First-principles data

## Co2Ni8Rh (space group C2/m)
PET-OMat-S (machine-learned potential) results
remark: without LO-TO splitting
highest optical phonon frequency at Γ: 262 cm^-1

## TaNbAsN (space group Cm)
PET-MAD-S 1.6 (machine-learned potential) results
remark: without LO-TO splitting
highest optical phonon frequency at Γ: 512 cm^-1

## C20H16Cl4Cu4As4 (space group P-1)
HSE06+D3(BJ) results
remark: without LO-TO splitting
highest optical phonon frequency at Γ: 3228 cm^-1

## BaCaZnS3 (space group Cmcm)
PET-MAD-S 1.6 (machine-learned potential) results
remark: without LO-TO splitting
highest optical phonon frequency at Γ: 319 cm^-1